Calculated properties

Compound & Symmetry & Theory & Density [g/cm³] & E$_{hull}$ (compound itself excluded from the hull) [meV per atom] & Cohesive energy [eV atom⁻¹] & Density of states at the Fermi energy [per eV per atom] \\
\hline
La$_6$Sn$_3$O$_2$ & I4/mmm & r2SCAN+rVV10 & 6.39 & 34 & 5.50 & 0.48 \\